In2GaNAs2 [Imm2], (100) surface, 3.8 Å film
functional: PBEsol
avg. NN distance r$_{NN}$: 2.129 Å
separation of the film's two opposite outermost atomic planes: 3.000 Å
smallest interatomic separation: 1.838 Å

hexagonal LaCl3 [P63/m], (0001) surface, 8.7 Å film
functional: r2SCAN
avg. NN distance r$_{NN}$: 2.811 Å
separation of the film's two opposite outermost atomic planes: 6.985 Å
smallest interatomic separation: 2.778 Å

tetrataenite (NiFe), (110) face, 3.5 Å slab
functional: PBEsol
avg. NN distance r$_{NN}$: 2.395 Å
separation of the film's two opposite outermost atomic planes: 1.701 Å
smallest interatomic separation: 2.373 Å

Ta2VCN2 [Amm2], (010) surface, 18.1 Å film
functional: PBE
avg. NN distance r$_{NN}$: 1.994 Å
separation of the film's two opposite outermost atomic planes: 16.84 Å
smallest interatomic separation: 1.878 Å

AlInO$_3$(010) surface [Cc], 6.1 Å slab
functional: PBEsol
avg. NN distance r$_{NN}$: 1.793 Å
separation of the film's two opposite outermost atomic planes: 5.298 Å
smallest interatomic separation: 1.705 Å

BiSbSe$_2$Te [R3m], 2D form, thickness of 2 layers
functional: PBE+D3(BJ)
avg. NN distance r$_{NN}$: 2.903 Å
geometric thickness (center to center of the outermost atoms): 16.86 Å
average interlayer distance d: 9.636 Å

GeSe$_2$(110) surface [I$\bar{4}$2d], 15.0 Å slab
functional: PBE
avg. NN distance r$_{NN}$: 2.354 Å
separation of the film's two opposite outermost atomic planes: 15.07 Å
smallest interatomic separation: 2.178 Å

ZrHfO$_4$(001) surface [P2$_1$/c], 10.8 Å slab
functional: PBE
avg. NN distance r$_{NN}$: 2.019 Å
separation of the film's two opposite outermost atomic planes: 9.638 Å
smallest interatomic separation: 1.962 Å

MoWSi$_4$(100) surface [C2/m], 12.2 Å slab
functional: PBE
avg. NN distance r$_{NN}$: 2.578 Å
separation of the film's two opposite outermost atomic planes: 10.28 Å
smallest interatomic separation: 2.522 Å

Pt$_2$GeSi(100) surface [Pmn2$_1$], 5.5 Å slab
functional: PBE
avg. NN distance r$_{NN}$: 2.428 Å
separation of the film's two opposite outermost atomic planes: 3.833 Å
smallest interatomic separation: 2.387 Å

ZnCdO$_2$(11$\bar{2}$0) surface [P3m1], 8.4 Å slab
functional: r2SCAN
avg. NN distance r$_{NN}$: 1.987 Å
separation of the film's two opposite outermost atomic planes: 7.171 Å
smallest interatomic separation: 1.869 Å

MgCdSSe [P3m1], (11-20) surface, 8.3 Å film
functional: PBEsol
avg. NN distance r$_{NN}$: 2.457 Å
separation of the film's two opposite outermost atomic planes: 6.725 Å
smallest interatomic separation: 2.372 Å

Al$_2$Cu$_3$(001) surface [C2/m], 4.2 Å slab
functional: PBEsol
avg. NN distance r$_{NN}$: 2.449 Å
separation of the film's two opposite outermost atomic planes: 2.797 Å
smallest interatomic separation: 2.445 Å

InGa3As2Sb2 [P3m1], (11-20) surface, 6.4 Å film
functional: r2SCAN
avg. NN distance r$_{NN}$: 2.524 Å
separation of the film's two opposite outermost atomic planes: 5.182 Å
smallest interatomic separation: 2.413 Å

TiPt2Te2Se4, sheet
functional: r2SCAN
avg. NN distance r$_{NN}$: 2.547 Å
geometric thickness (center to center of the outermost atoms): 3.368 Å
unit-cell parameter a: 3.759 Å
cell parameter along the b axis: 18.89 Å
average distance from Te to its 3 nearest neighbors: 2.691 Å

TiN(001) surface, 10.6 Å slab
functional: PBE
avg. NN distance r$_{NN}$: 2.081 Å
separation of the film's two opposite outermost atomic planes: 8.630 Å
smallest interatomic separation: 2.011 Å